Compound & System & Theory & Remark & Result \\
\hline
H/Si(001)-(2×1) & reaction SnH4(g) + H* → SnH3* + H2(g) (exchange with a surface group; the molecule's Sn atom gives one of its own H atoms to the leaving group, and takes the surface's) at a surface Si atom, in-plane supercell area 2.36 nm² & r²SCAN+rVV10 & not checked against measurements & precursor-state adsorption energy before reaction (negative = bound) -0.22 eV; overall reaction energy, from separated reactants to separated products -0.48 eV; reaction energy ΔE, separated reactants → adsorbed products (before desorption) -0.50 eV; product desorption energy 0.02 eV \\
hydroxylated α-cristobalite SiO2(101) (4.9 OH/nm², single silanols) & etch step (*O)2SiF2 + CH3F(g) → (*O)SiF3 + *OCH3 (CH3F breaking the Si-O back bond; once the site has reacted with 1 HF), A_cell = 1.63 nm² & HSE06-D3(BJ)//r²SCAN+rVV10 with a ωB97M-V cluster correction & not checked against measurements & adsorption energy of the pre-reaction complex (negative if exothermic) -0.42 eV; reaction energy from separated reactants to product -0.24 eV \\
β-Si3N4(0001) with 6.0 NH2 and 6.0 NH per nm² & reaction N-SiH2Cl* + NH3 → N-SiH2(NH2)* + HCl (co-reactant's ligand exchange; following N-H* + SiH2Cl2 → N-SiH2Cl* + HCl; the grafted Si is bonded to one NH of the surface), 1.50 nm² cell & ωB97M-V//r²SCAN+rVV10 with a CCSD(T) cluster correction & not checked against measurements & precursor-state adsorption energy before reaction (negative = bound) -0.28 eV; overall reaction energy, from separated reactants to separated products 0.56 eV; reaction energy ΔE, separated reactants → adsorbed products (before desorption) 0.15 eV; product desorption energy 0.41 eV \\
H-terminated AlN(0001) apart from the reaction site & reaction NH3(g) + Cl* → NH2* + HCl(g) (exchange with a surface group; the molecule's H atom bonds to the surface group's Cl atom, and the rest of the molecule stays on the surface) at a surface Al atom, H coverage of 3/4 monolayer, adjacent Al-H group, surface supercell of 1.00 nm² & ωB97M-V//r²SCAN+rVV10 & not checked against measurements & precursor-state adsorption energy before reaction (negative = bound) -2.78 eV; overall reaction energy, from separated reactants to separated products 0.10 eV \\
otherwise H-terminated 4H-SiC(000-1) with bilayer steps & reaction SiCl2(g) → SiCl2* (addition to dangling bonds; the Si atom bridges the two sites) at an atom of a step's edge and a top atom bonded to it (bare Si and bare C), in-plane supercell area 2.62 nm² & rev-vdW-DF2//r²SCAN+rVV10 & not checked against measurements; one of the step's bonds has already formed & precursor-state adsorption energy before reaction (negative = bound) -1.68 eV \\
Si0.5Ge0.5(100)-(2×1) surface, each dimer atom capped by one H & etch step (*Si)2(*SiH)GeH + Cl2(g) → (*Si)(*SiH)GeHCl + *SiCl (Cl2 breaking the Ge-Si back bond), initial bond lengths at one Ge site: Ge–H 1.54 Å, Ge–Si 2.40, 2.41, 2.44 Å, cell area 1.22 nm² & r²SCAN+rVV10 & not checked against measurements; one random arrangement of the alloy & adsorption energy of the unreacted molecule (negative = exothermic) -0.30 eV; reaction energy relative to the separated reactants, at the most favorable site found -1.98 eV \\